amorphous indium gallium oxide with an atomic In:Ga ratio of 2:1, O atom (bonded to 2 In and 1 Ga; 3.88 Å from the defect) at an O vacancy holding two H (charge +2; as one H on metal and a hydroxyl; the missing O was bonded to 1 In and 2 Ga; nearest metals Ga at 1.8 Å, Ga at 2.0 Å, In at 2.6 Å, In at 3.3 Å and In at 3.3 Å) | HSE06 on r2SCAN geometries (remark: such values missed their lab check; a learned potential made the glass; includes a lasting rearrangement of the glass) | NQCC C_Q for ¹⁷O 6.23 MHz
amorphous gallium zinc oxide with an atomic Ga:Zn ratio of 5:1, O atom (bonded to 2 Ga and 1 Zn; 2.93 Å from the defect) (the higher in coupling of 2 such) at an O vacancy with one H 2.4 Å away (charge -1; as H on metal; the missing O was bonded to 3 Ga; the metals nearest to the vacant site are Ga at 1.5 Å, Ga at 1.7 Å, Ga at 2.1 Å, Ga at 3.1 Å and Zn at 3.4 Å) | HSE06 on r2SCAN geometries (remark: such values missed their lab check; a learned potential made the glass; metals trap two of the electrons) | NQCC C_Q for ¹⁷O 6.28 MHz
amorphous indium zinc oxide with an atomic In:Zn ratio of 5:1, O atom (bonded to 2 In and 1 Zn; 2.92 Å from the defect) at an O vacancy holding two H (charge 0; as two H on metals; the missing O was bonded to 2 In and 1 Zn; nearest metals Zn at 1.9 Å, In at 2.2 Å, In at 2.4 Å, Zn at 3.2 Å and In at 3.4 Å) | LAK on r2SCAN geometries (remark: such values missed their lab check; a learned potential made the glass; the structure isn't a minimum in HSE06; the sign means little, as η is near 1) | NQCC C_Q for ¹⁷O -4.04 MHz
amorphous mixed oxide of indium, gallium and zinc in the atomic proportions 2:3:1, O atom (bonded to 3 In and 1 Ga; 3.89 Å from the defect) at an O vacancy holding one H (charge +1; as H on metal; the missing O was bonded to 2 In and 2 Ga; nearest metals In at 2.1 Å, Ga at 2.2 Å, Ga at 2.4 Å, In at 2.5 Å and Zn at 2.9 Å) | LAK on r2SCAN geometries (remark: such values missed their lab check; a learned potential made the glass; the sign means little, as η is near 1) | NQCC C_Q for ¹⁷O -2.40 MHz
amorphous mixed oxide of indium, gallium and zinc in the atomic proportions 3:2:1, O atom (of a hydroxyl; neighbours In at 2.23 Å (which has 6 O), In at 2.27 Å (6 O), In at 2.27 Å (6 O); H at 0.972 Å; 0.97 Å from the defect) at interstitial H (charge -1; as a hydroxyl; nearest metals In at 2.6 Å, In at 2.6 Å, Ga at 2.7 Å, In at 2.7 Å and Ga at 3.0 Å) | r2SCAN meta-GGA (remark: such values missed their lab check; a learned potential made the glass; it may ionize in a larger cell; metals trap two of the electrons, and in HSE06 such forms are almost never as stable as charge +1) | NQCC C_Q for ¹⁷O -5.16 MHz | EFG asymmetry parameter η 0.28
amorphous In-Ga oxide (In:Ga = 1:2), O atom (bonded to 3 In and 1 Ga; 3.24 Å from the defect) at an O vacancy (charge +2; the missing O was bonded to 1 In and 2 Ga; nearest metals In at 2.1 Å, Ga at 2.2 Å, Ga at 2.4 Å, Ga at 3.0 Å and Ga at 3.7 Å) | r2SCAN meta-GGA (remark: such values missed their lab check; a learned potential made the glass; includes a lasting rearrangement of the glass) | NQCC C_Q for ¹⁷O -2.85 MHz | EFG asymmetry parameter η 0.45
amorphous indium zinc oxide with an atomic In:Zn ratio of 2:1, O atom (bonded to 3 In at 2.06 to 2.16 Å), undefected host, quenched structure no. 5 | r2SCAN meta-GGA (remark: such values missed their lab check; a learned potential made the glass) | NQCC C_Q for ¹⁷O 5.21 MHz | EFG asymmetry parameter η 0.53
amorphous gallium zinc oxide with an atomic Ga:Zn ratio of 1:5, O atom (bonded to 1 Ga and 2 Zn; 3.77 Å from the defect) at an O vacancy holding one H (charge -1; as H on metal; the missing O was bonded to 1 Ga and 3 Zn; nearest metals Ga at 1.6 Å, Zn at 1.8 Å, Zn at 2.1 Å, Zn at 2.7 Å and Ga at 3.2 Å) | r2SCAN meta-GGA (remark: such values missed their lab check; a learned potential made the glass; metals trap two of the electrons, and in HSE06 such forms are almost never as stable as charge +1) | NQCC C_Q for ¹⁷O 4.78 MHz | EFG asymmetry parameter η 0.40
amorphous Ga-Zn oxide (Ga:Zn = 1:2), O atom (bonded to 4 Zn; 2.91 Å from the defect) at an O vacancy holding two H (charge 0; as two H on metals; the missing O was bonded to 4 Zn; nearest metals Zn at 1.6 Å, Zn at 1.8 Å, Zn at 2.3 Å, Zn at 2.6 Å and Zn at 3.4 Å) | HSE06 on r2SCAN geometries (remark: such values missed their lab check; a learned potential made the glass) | NQCC C_Q for ¹⁷O 1.85 MHz
amorphous mixed oxide of indium, gallium and zinc in the atomic proportions 1:4:1, O atom (bonded to 3 Ga; 3.02 Å from the defect) at an O vacancy holding one H (charge -1; as H on metal; the missing O was bonded to 3 Ga; nearest metals Ga at 1.5 Å, Ga at 2.1 Å, Ga at 2.4 Å, Ga at 3.7 Å and Ga at 3.8 Å) | HSE06 on r2SCAN geometries (remark: such values missed their lab check; a learned potential made the glass; metals trap two of the electrons, and in HSE06 such forms are almost never as stable as charge +1) | NQCC C_Q for ¹⁷O 6.11 MHz
amorphous mixed oxide of indium, gallium and zinc in the atomic proportions 2:1:2, O atom (bonded to 1 In, 1 Ga and 1 Zn; 3.42 Å from the defect) at an O vacancy holding one H (charge +1; as H on metal; the missing O was bonded to 1 In and 3 Zn; nearest metals Zn at 1.9 Å, Zn at 2.3 Å, Zn at 2.5 Å, In at 2.8 Å and Zn at 3.8 Å) | HSE06 on r2SCAN geometries (remark: such values missed their lab check; a learned potential made the glass) | NQCC C_Q for ¹⁷O 5.32 MHz
amorphous In-Ga-Zn oxide (In:Ga:Zn = 1:2:1), O atom (bonded to 1 In and 2 Ga at 1.81 to 2.13 Å), defect-free, quenched sample 7 | HSE06 on r2SCAN geometries (remark: such values missed their lab check; a learned potential made the glass) | NQCC C_Q for ¹⁷O 6.05 MHz
amorphous mixed oxide of indium, gallium and zinc in the atomic proportions 1:1:4, O atom (bonded to 2 In and 2 Zn; 2.95 Å from the defect) at interstitial H (charge +1; as a hydroxyl; nearest metals Zn at 2.4 Å, Zn at 2.5 Å, Zn at 2.5 Å, Zn at 2.7 Å and In at 3.2 Å) | HSE06 on r2SCAN geometries (remark: such values missed their lab check; a learned potential made the glass) | NQCC C_Q for ¹⁷O 2.16 MHz
amorphous indium gallium oxide with an atomic In:Ga ratio of 1:5, O atom (bonded to 3 Ga at 1.86 to 2.24 Å), undefected host, quenched structure no. 8 | r2SCAN meta-GGA (remark: such values missed their lab check; a learned potential made the glass) | NQCC C_Q for ¹⁷O 5.84 MHz | EFG asymmetry parameter η 0.52
amorphous In-Ga-Zn oxide (In:Ga:Zn = 2:1:1), O atom (bonded to 3 In and 1 Ga; 3.30 Å from the defect) at an O vacancy holding two H (charge 0; as two H on metals; the missing O was bonded to 1 In, 2 Ga and 1 Zn; nearest metals Ga at 1.7 Å, Zn at 1.8 Å, In at 2.2 Å, Ga at 3.1 Å and In at 3.7 Å) | HSE06 on r2SCAN geometries (remark: such values missed their lab check; a learned potential made the glass) | NQCC C_Q for ¹⁷O -3.95 MHz
amorphous gallium zinc oxide with an atomic Ga:Zn ratio of 1:1, O atom (bonded to 2 Ga and 1 Zn; 3.06 Å from the defect) at an O vacancy (charge +2; the missing O was bonded to 2 Ga and 1 Zn; nearest metals Ga at 2.0 Å, Ga at 2.1 Å, Zn at 2.5 Å, Ga at 3.3 Å and Ga at 3.4 Å) | LAK on r2SCAN geometries (remark: such values missed their lab check; a learned potential made the glass) | NQCC C_Q for ¹⁷O 5.46 MHz
amorphous In-Ga-Zn oxide (In:Ga:Zn = 3:1:2), O atom (bonded to 1 In, 1 Ga and 1 Zn; 3.48 Å from the defect) at an O vacancy holding one H (charge -1; as H on metal; the missing O was bonded to 3 In; nearest metals In at 1.9 Å, In at 2.2 Å, In at 2.2 Å, Zn at 3.5 Å and Zn at 3.5 Å) | r2SCAN meta-GGA (remark: such values missed their lab check; a learned potential made the glass; it may ionize in a larger cell; metals trap two of the electrons, and in HSE06 such forms are almost never as stable as charge +1; includes a lasting rearrangement of the glass) | NQCC C_Q for ¹⁷O 5.29 MHz | EFG asymmetry parameter η 0.60
amorphous gallium zinc oxide with an atomic Ga:Zn ratio of 2:1, O atom (bonded to 3 Ga; 3.48 Å from the defect) at an O vacancy (charge 0; the missing O was bonded to 3 Ga; nearest metals Ga at 1.4 Å, Ga at 1.9 Å, Ga at 2.7 Å, Zn at 3.2 Å and Ga at 3.5 Å) | r2SCAN meta-GGA (remark: such values missed their lab check; a learned potential made the glass; the sign means little, as η is near 1) | NQCC C_Q for ¹⁷O 5.17 MHz | EFG asymmetry parameter η 0.90
amorphous indium zinc oxide with an atomic In:Zn ratio of 1:2, O atom (bonded to 4 Zn; 2.93 Å from the defect) at an O vacancy holding one H (charge +1; as H on metal; the missing O was bonded to 2 In and 2 Zn; nearest metals Zn at 1.9 Å, In at 2.3 Å, Zn at 2.6 Å, In at 2.7 Å and Zn at 3.1 Å) | HSE06 on r2SCAN geometries (remark: such values missed their lab check; a learned potential made the glass) | NQCC C_Q for ¹⁷O -3.75 MHz
amorphous indium zinc oxide with an atomic In:Zn ratio of 1:1, O atom (bonded to 2 In and 2 Zn; 2.94 Å from the defect) at an O vacancy holding two H (charge +2; as one H on metal and a hydroxyl; the missing O was bonded to 3 In; nearest metals In at 1.9 Å, In at 2.3 Å, In at 2.7 Å, Zn at 3.3 Å and Zn at 3.4 Å) | HSE06 on r2SCAN geometries (remark: such values missed their lab check; a learned potential made the glass; includes a lasting rearrangement of the glass) | NQCC C_Q for ¹⁷O 2.32 MHz
amorphous mixed oxide of indium, gallium and zinc in the atomic proportions 5:1:3, O atom (bonded to 1 Ga and 3 Zn; 3.19 Å from the defect) at interstitial H (charge -1; as H on metal; nearest metals In at 2.0 Å, In at 2.0 Å, Zn at 2.6 Å, Zn at 3.0 Å and Ga at 3.2 Å) | LAK on r2SCAN geometries (remark: such values missed their lab check; a learned potential made the glass; usually not the lowest form at this charge) | NQCC C_Q for ¹⁷O 2.95 MHz
amorphous mixed oxide of indium, gallium and zinc in the atomic proportions 5:1:6, O atom (bonded to 4 Zn; 2.79 Å from the defect) at an O vacancy holding one H (charge +1; as H on metal; the missing O was bonded to 2 In and 2 Zn; nearest metals In at 1.8 Å, In at 2.1 Å, Zn at 2.4 Å, Zn at 2.7 Å and Zn at 2.9 Å) | r2SCAN meta-GGA (remark: such values missed their lab check; a learned potential made the glass; includes a lasting rearrangement of the glass) | NQCC C_Q for ¹⁷O 1.82 MHz | EFG asymmetry parameter η 0.40
amorphous indium zinc oxide with an atomic In:Zn ratio of 1:5, O atom (bonded to 2 In and 2 Zn; 3.40 Å from the defect) at an O vacancy holding one H (charge -1; as H on metal; the missing O was bonded to 2 In and 2 Zn; nearest metals Zn at 1.8 Å, In at 2.3 Å, In at 2.4 Å, Zn at 2.7 Å and Zn at 3.6 Å) | r2SCAN meta-GGA (remark: such values missed their lab check; a learned potential made the glass; it may ionize in a larger cell; metals trap two of the electrons, and in HSE06 such forms are almost never as stable as charge +1) | NQCC C_Q for ¹⁷O 2.85 MHz | EFG asymmetry parameter η 0.85
amorphous indium zinc oxide with an atomic In:Zn ratio of 1:3, O atom (bonded to 1 In and 3 Zn; 3.37 Å from the defect) at an O vacancy holding one H (charge +1; as H on metal; the missing O was bonded to 1 In and 3 Zn; nearest metals Zn at 1.8 Å, Zn at 2.0 Å, In at 2.4 Å, Zn at 2.5 Å and Zn at 3.0 Å) | r2SCAN meta-GGA (remark: such values missed their lab check; a learned potential made the glass) | NQCC C_Q for ¹⁷O 1.71 MHz | EFG asymmetry parameter η 0.84
amorphous mixed oxide of indium, gallium and zinc in the atomic proportions 1:3:2, O atom (bonded to 2 Ga and 1 Zn; to 2 Ga and 2 Zn without the defect; 2.10 Å from the defect) at an O vacancy (charge 0; the missing O was bonded to 2 Ga and 2 Zn; nearest metals Zn at 1.5 Å, Ga at 1.5 Å, Zn at 2.3 Å, Ga at 2.3 Å and Ga at 3.5 Å) | HSE06 on r2SCAN geometries (remark: such values missed their lab check; a learned potential made the glass) | NQCC C_Q for ¹⁷O 5.80 MHz
amorphous In-Ga oxide (In:Ga = 1:1), O atom (bonded to 1 In and 2 Ga; 3.46 Å from the defect) at an O vacancy holding two H (charge +2; as one H on metal and a hydroxyl; the missing O was bonded to 3 In and 1 Ga; nearest metals In at 2.0 Å, In at 2.2 Å, Ga at 2.4 Å, In at 2.8 Å and In at 3.8 Å) | HSE06 on r2SCAN geometries (remark: such values missed their lab check; a learned potential made the glass) | NQCC C_Q for ¹⁷O 4.51 MHz
amorphous mixed oxide of indium, gallium and zinc in the atomic proportions 4:2:3, O atom (bonded to 3 In and 1 Ga; 2.76 Å from the defect) at an O vacancy with one H 3.5 Å away (charge -1; as H on metal; the missing O was bonded to 3 In and 1 Zn; the metals nearest to the vacant site are In at 1.9 Å, In at 2.2 Å, In at 2.2 Å, In at 2.4 Å and Zn at 2.9 Å) | LAK on r2SCAN geometries (remark: such values missed their lab check; a learned potential made the glass; it may ionize in a larger cell; metals trap two of the electrons, and in HSE06 such forms are almost never as stable as charge +1) | NQCC C_Q for ¹⁷O 1.84 MHz
amorphous indium gallium oxide with an atomic In:Ga ratio of 3:1, O atom (bonded to 2 In and 1 Ga; 1.74 Å from the defect) at interstitial H (charge -1; as a hydroxyl; nearest metals Ga at 2.4 Å, In at 2.4 Å, In at 2.5 Å, In at 2.7 Å and In at 3.5 Å) | HSE06 on r2SCAN geometries (remark: such values missed their lab check; a learned potential made the glass; metals trap two of the electrons, and in HSE06 such forms are almost never as stable as charge +1; includes a lasting rearrangement of the glass) | NQCC C_Q for ¹⁷O 4.46 MHz
a-InGaZnO$_4$ (cooling rate 3 K/ps), O atom (bonded to 2 In and 3 Zn; to 2 In and 2 Zn without the defect; 2.54 Å from the defect) at an O vacancy holding one H (charge -1; as H on metal; the missing O was bonded to 1 In, 1 Ga and 2 Zn; nearest metals Zn at 1.3 Å, Ga at 1.9 Å, Zn at 1.9 Å, In at 2.6 Å and Ga at 3.2 Å) | HSE06 on r2SCAN geometries (remark: such values missed their lab check; a learned potential made the glass; it may ionize in a larger cell; metals trap two of the electrons, and in HSE06 such forms are almost never as stable as charge +1) | NQCC C_Q for ¹⁷O 0.70 MHz
amorphous In-Ga-Zn oxide (In:Ga:Zn = 1:3:6), O atom (bonded to 4 Zn at 1.95 to 2.06 Å), defect-free, quenched sample 6 | r2SCAN meta-GGA (remark: such values missed their lab check; a learned potential made the glass) | NQCC C_Q for ¹⁷O 2.56 MHz | EFG asymmetry parameter η 0.73
amorphous mixed oxide of indium, gallium and zinc in the atomic proportions 3:1:1, O atom (bonded to 3 In and 1 Ga; 2.76 Å from the defect) at an O vacancy holding one H (charge +1; as H on metal; the missing O was bonded to 3 In; nearest metals In at 2.0 Å, In at 2.1 Å, In at 2.3 Å, Zn at 2.8 Å and Ga at 3.3 Å) | HSE06 on r2SCAN geometries (remark: such values missed their lab check; a learned potential made the glass; includes a lasting rearrangement of the glass) | NQCC C_Q for ¹⁷O 3.12 MHz
amorphous In2O3, O atom (bonded to 4 In; 3.47 Å from the defect) at interstitial H (charge -1; as a hydroxyl; nearest metals In at 2.6 Å, In at 2.7 Å, In at 2.7 Å, In at 2.7 Å and In at 2.9 Å) | r2SCAN meta-GGA (remark: such values missed their lab check; a learned potential made the glass; it may ionize in a larger cell; metals trap two of the electrons, and in HSE06 such forms are almost never as stable as charge +1) | NQCC C_Q for ¹⁷O -1.40 MHz | EFG asymmetry parameter η 0.73